DFT results

1. Si2H2Cl4 (No. 14), 4 GPa: HSE06+D3 calculated Eg 5.63 eV